hybrid DFT (HSE06) predicts that osmium nickel fluoride (OsNiF6) [#148] has a maximum local spin moment of 1.805 Bohr magnetons.